Simulation summary

formula & symmetry & case & theory & result & experiment \\
\hline
rhombohedral Fe$_2$RuB$_3$ (iron ruthenium boride) & No. 155 & - & r²SCAN & elastic stiffness constant C$_{33}$ 679.4 GPa; elastic stiffness constant C$_{44}$ 194.4 GPa; VRH Poisson's ratio 0.254; longitudinal sound velocity v$_l$ (polycrystalline) 8.421 km/s; polycrystalline shear wave velocity 4.836 km/s; elastic-constant Debye temperature T$_D$ 775.7 K & - \\
trigonal ZrNbC$_2$ (zirconium niobium carbide) & No. 164 & - & GGA-PBEsol & elastic stiffness constant C$_{33}$ 506.8 GPa; elastic stiffness constant C$_{44}$ 222.5 GPa; VRH Poisson's ratio 0.209; longitudinal sound velocity v$_l$ (polycrystalline) 8.614 km/s; polycrystalline shear wave velocity 5.224 km/s; elastic-constant Debye temperature T$_D$ 754.4 K & - \\
hexagonal Y$_2$PbC (yttrium lead carbide) & No. 194 & with the lattice vectors of Y$_2$SnC & r²SCAN & elastic stiffness constant C$_{33}$ 167.4 GPa; elastic stiffness constant C$_{44}$ 51.13 GPa; VRH Poisson's ratio 0.244; longitudinal sound velocity v$_l$ (polycrystalline) 4.669 km/s; polycrystalline shear wave velocity 2.718 km/s; elastic-constant Debye temperature T$_D$ 318.0 K & - \\
Sr2Pd3ZnGa4 & P-4m2 & - & r²SCAN & elastic stiffness constant C$_{33}$ 100.8 GPa; elastic stiffness constant C$_{44}$ 27.10 GPa; VRH Poisson's ratio 0.382; longitudinal sound velocity v$_l$ (polycrystalline) 3.940 km/s; polycrystalline shear wave velocity 1.723 km/s; elastic-constant Debye temperature T$_D$ 213.3 K & - \\
ε-titanium monoxide & - & - & GFN1-xTB (tight binding) & elastic stiffness constant C$_{33}$ 315.6 GPa; elastic stiffness constant C$_{44}$ 48.19 GPa; VRH Poisson's ratio 0.328; longitudinal sound velocity v$_l$ (polycrystalline) 6.934 km/s; polycrystalline shear wave velocity 3.506 km/s; elastic-constant Debye temperature T$_D$ 541.4 K & TiO (cubic, Fm-3m): Debye temperature = 612 K \\
tetragonal Ni-Cu-Sn compound Ni$_5$Cu$_2$Sn & No. 139 & - & GGA-PBEsol & elastic stiffness constant C$_{33}$ 230.3 GPa; elastic stiffness constant C$_{44}$ 122.0 GPa; VRH Poisson's ratio 0.332; longitudinal sound velocity v$_l$ (polycrystalline) 5.514 km/s; polycrystalline shear wave velocity 2.766 km/s; elastic-constant Debye temperature T$_D$ 407.9 K & - \\
Cd2ZnSe3 & P3m1 & - & r²SCAN & elastic stiffness constant C$_{33}$ 99.13 GPa; elastic stiffness constant C$_{44}$ 15.23 GPa; VRH Poisson's ratio 0.352; longitudinal sound velocity v$_l$ (polycrystalline) 3.810 km/s; polycrystalline shear wave velocity 1.822 km/s; elastic-constant Debye temperature T$_D$ 204.3 K & - \\
tetragonal Nb-Co-Cu compound Nb$_2$CoCu & No. 139 & - & GGA-PBEsol & elastic stiffness constant C$_{33}$ 259.2 GPa; elastic stiffness constant C$_{44}$ 85.59 GPa; VRH Poisson's ratio 0.388 & - \\
tetragonal CaPtN (calcium platinum nitride) & No. 131 & - & GGA-PBEsol & elastic stiffness constant C$_{33}$ 118.7 GPa; elastic stiffness constant C$_{44}$ 34.17 GPa; VRH Poisson's ratio 0.308; longitudinal sound velocity v$_l$ (polycrystalline) 4.731 km/s; polycrystalline shear wave velocity 2.491 km/s; elastic-constant Debye temperature T$_D$ 326.1 K & - \\
ZnGd3O & R-3m & on the lattice of MgGd3O & r²SCAN & elastic stiffness constant C$_{33}$ 104.6 GPa; elastic stiffness constant C$_{44}$ 42.29 GPa; maximum atom-resolved spin moment 7.121 Bohr magnetons; VRH Poisson's ratio 0.231; longitudinal sound velocity v$_l$ (polycrystalline) 3.732 km/s; polycrystalline shear wave velocity 2.208 km/s & - \\
K2CaH4 & I4/mmm & - & GGA-PBEsol & elastic stiffness constant C$_{33}$ 42.02 GPa; elastic stiffness constant C$_{44}$ 12.96 GPa; VRH Poisson's ratio 0.214; longitudinal sound velocity v$_l$ (polycrystalline) 5.154 km/s; polycrystalline shear wave velocity 3.110 km/s; elastic-constant Debye temperature T$_D$ 383.2 K & - \\
trigonal CaGeSeO$_6$ & No. 149 & - & r²SCAN & elastic stiffness constant C$_{33}$ 157.1 GPa; elastic stiffness constant C$_{44}$ 53.45 GPa; VRH Poisson's ratio 0.274; longitudinal sound velocity v$_l$ (polycrystalline) 6.981 km/s; polycrystalline shear wave velocity 3.895 km/s; elastic-constant Debye temperature T$_D$ 569.2 K & - \\